GGA-PBE run on In3Ga2N5 (R3m) finished: shear modulus (Hill average) = 62.48 GPa, Young's modulus (Hill average) = 162.4 GPa, elastic constant C11 = 229.4 GPa, elastic constant C12 = 89.09 GPa, elastic constant C13 = 75.25 GPa, elastic constant C33 = 279.8 GPa
DFT-LDA run on S1 Te2 Zr3 (R32), ε_biax = +1.6% in the (0001) plane finished: energy relative to the unstrained cell = 5.637 meV/atom, mean in-plane stress, positive in tension = 2.605 GPa